Computed values

* hydroxylated monoclinic HfO2(-111) surface (2.3 terminal OH/nm², 2.3 bridging OH/nm²), O atom (in F4HMoO; bonded to H and Mo, and to Hf of the surface) of the adsorbed product of the step O-MoF5* + H2O → O-MoF4(OH)* + HF (earlier: MoF6 binds at O-H and loses F as HF), adsorbate coverage of 0.76 per nm²: r2SCAN ΔSCF on r2SCAN+rVV10 geometries (remark: its lab check passed, but had no case like this; the product may have lower forms) core-level O 1s binding energy (from the vacuum level of the adsorbate-free surface, calibrated to one measured line) 537.67 eV, core-level O 1s binding-energy shift (relative to the substrate's own line) 2.47 eV, initial-state part of the O 1s shift (relative to the substrate's own line) 1.64 eV, final-state (screening) part of the O 1s shift (relative to the substrate's own line) 0.83 eV
* hydroxyl-covered (0001) face of alpha-Al2O3 bearing 15.3 bridged OH groups per square nanometre, surface O atom (bonded to 2 Al, and to Al of the adsorbate; level with the adsorbate-free surface's top heavy atom) beside the adsorbed product of the step O-H* + AlMe2Cl → O-AlMeCl* + CH4, adsorbate coverage of 0.73 per nm²: r2SCAN ΔSCF on r2SCAN+rVV10 geometries (remark: its lab check passed, but had no case like this; the product may have lower forms) core-level O 1s binding energy (from the vacuum level of the adsorbate-free surface, calibrated to one measured line) 534.01 eV, core-level O 1s binding-energy shift (relative to the substrate's own line) -0.23 eV, initial-state part of the O 1s shift (relative to the substrate's own line) -0.61 eV, final-state (screening) part of the O 1s shift (relative to the substrate's own line) 0.38 eV
* clean amorphous InGaZnO4, surface O atom (bonded to Ga, Zn and In, and to Al of the adsorbate; 1.7 Å below the adsorbate-free surface's top heavy atom) beside intact adsorbed AlCl3, adsorbate coverage of 0.86 per nm²: PBEsol ΔSCF on r2SCAN+rVV10 geometries (remark: its lab check passed, but had no case like this; one small patch, and a learned potential made the glass) core-level O 1s binding energy (from the vacuum level of the adsorbate-free surface, calibrated to one measured line) 536.87 eV, core-level O 1s binding-energy shift (relative to the substrate's own line) 0.78 eV
* dehydrated a-SiO2 (strained, exposed Si sites, 1.4 free OH nm⁻²), O atom (in C7H6O; bonded to C, and to Si of the surface) of reacted benzaldehyde (inserted into a surface Si-O bond), adsorbate coverage of 0.69 per nm²: HSE06 ΔSCF on r2SCAN+rVV10 geometries (remark: its lab check passed, but had no case like this; one small patch, and a learned potential made the glass; the surface is metastable, as it has a lower form; other products may be lower) core-level O 1s binding energy (from the vacuum level of the adsorbate-free surface, calibrated to one measured line) 537.99 eV, core-level O 1s binding-energy shift (relative to the substrate's own line) -0.17 eV
* bare Ir(111), O atom (bonded to 2 H, and to Ir of the surface) of intact adsorbed H2O, coverage 0.98 per nm²: RPBE ΔSCF on r2SCAN+rVV10 geometries core-level O 1s binding energy (from the Fermi level, calibrated to one measured line) 533.09 eV
* Ru(0001), with a quarter layer of O in hcp hollows (2×2), surface O atom (bonded to 3 Ru, and to Al of the adsorbate; 0.2 Å above the adsorbate-free surface's top heavy atom) beside reacted AlMe3 (split into C2H6Al (on O and Ru) and CH3 (on Ru)), coverage 0.99 per nm²: PBEsol ΔSCF on r2SCAN+rVV10 geometries (remark: its lab check passed, but had no case like this; other products may be lower) core-level O 1s binding energy (from the Fermi level, calibrated to one measured line) 530.90 eV